Simulation summary

1. Rb₂CaZn₂S₄ (space group C2/m), point defect Rbᵢ⁰, 36-atom supercell: r²SCAN largest shift of a host atom 0.542 Å
2. PbSn₃Se₄ (space group Cmmm), point defect Oᵢ⁰, 32-atom supercell: r²SCAN largest shift of a host atom 0.470 Å
3. Ni₂In₂Bi (space group P3m1), point defect Niᵢ⁰, 30-atom supercell: r²SCAN largest shift of a host atom 0.198 Å
4. BaMo₆Te₈ (space group R3̄), point defect Teᵢ⁰, 30-atom supercell: r²SCAN largest shift of a host atom 1.001 Å